Computed values

DFT (r2SCAN) run on ordered Hf₀.₇₅Zr₀.₂₅O₂ (space group #38) (remark: doubtful: it includes the strain energy of another functional's geometry) finished: enthalpy of formation = -3.7 eV atom⁻¹
PET-OMat-S (machine-learned potential) run on Cd₄CsP₃ (space group #166) finished: enthalpy of formation = -0.2 eV atom⁻¹
DFT-PBEsol run on SnSi₂CGe₂ (space group #156) finished: enthalpy of formation = 0.3 eV atom⁻¹
DFT (r2SCAN) run on ordered Si₀.₅Ge₀.₅ (space group #51) finished: enthalpy of formation = 0.0 eV atom⁻¹
DFT-PBEsol run on YInSc2O6 (space group R32) finished: enthalpy of formation = -3.0 eV atom⁻¹
MACE-MPA-0 (machine-learned potential) run on Al₂NiNb (space group #225) finished: enthalpy of formation = -0.2 eV atom⁻¹
DFT-PBE run on Mn₂ErAs₂ (space group #63) finished: enthalpy of formation = -0.4 eV atom⁻¹
PBE+D3(BJ) run on AlB₃N₃As (space group #156) finished: enthalpy of formation = -0.1 eV atom⁻¹